Ta2NbVO10 (Amm2) was studied in DD-RSH-CAM, where its theoretical largest gap near EF equals 4.717 eV and its theoretical highest occupied to lowest unoccupied eigenvalue gap equals 4.717 eV.
A S(O) center (site 3 of 4) in LiYW₂O₈ (No. 13) (3.12% S) was studied in r2SCAN (remark: doubtful: the cell isn't fully relaxed), where its theoretical largest gap near EF equals 2.748 eV and its theoretical highest occupied to lowest unoccupied eigenvalue gap equals 2.748 eV.
Within TASK, a V(Cr)⁰ center in AuCr₄GaS₈ (No. 216) (28-atom cell) (remark: not the ground state) is found to have a total spin magnetic moment of the cell of 18 μB and a largest atomic spin magnetic moment of 3.332 μB.
Within HSE12s, the (001) surface of CdHgTe2 (Pnma) (6.0 Å film) is found to have a theoretical band-gap energy of 1.15 eV.
Within r²SCAN+rVV10, the (100) YNbSn surface (No. 129) (6.2 Å film) (remark: doubtful) is found to have a DOS near EF (about ±0.2 eV) of 1.166 states/eV per atom.
AcFBrI (R3m) was studied in LDA (VWN) (remark: doubtful), where its directionally averaged hole effective mass (harmonic mean) equals 0.900 m_e.
Within PET-OMAD-S (machine-learned potential), LaPdGaAl (R3m) is found to have an incompressibility of 82 GPa.
A Nb(Hf) center in HfWSi (No. 62) (1 in 8) was studied in PBEsol, where its ΔE_sub equals 0.71 eV.
A V(Al)⁰ center in Ga₂AlNAs₂ (No. 8) (36-atom cell, from the pure elements) was studied in r2SCAN, where its defect formation enthalpy ΔHf equals 4.36 eV.
Within r²SCAN+D3(BJ), AsTeS₂ (No. 1) is found to have a lattice parameter a of 4.729 Å, a unit cell dimension b of 5.972 Å and a c-axis lattice parameter of 8.767 Å.
Within MVS, Ba2MgBiO6 (Fm-3m) is found to have a DOS near EF (about ±0.4 eV) of 0.697 states/eV per atom.
Within HISS, the (001) surface of Cd2CuP2O8 (P-1) (6.5 Å film) is found to have a largest atomic spin magnetic moment of 0.794 μB.
Mg₃CdHgSeTe₄ (No. 8) was studied in MACE-MPA-0+D3(BJ) (machine-learned potential), where its S-wave velocity of the polycrystalline material equals 1.587 km/s and its ΘD (elastic) equals 166.3 K.
Within r2SCAN, a neutral Mo vacancy in Ti4MoCu3 (P4/mmm) (32-atom cell, from the pure elements) is found to have a defect formation enthalpy ΔHf of 2.06 eV.
The (11-20) surface of MgZn3SSe3 (P3m1) (6.0 Å film) was studied in HSE06, where its theoretical minimum direct band gap equals 3.477 eV.
Within r2SCAN, a V(O)⁰ center (site 4 of 4) in Mn₂CuAs₂O₈ (No. 2) (26-atom cell) is found to have a total spin magnetic moment of the cell of 22 μB and a largest atomic spin magnetic moment of 4.351 μB.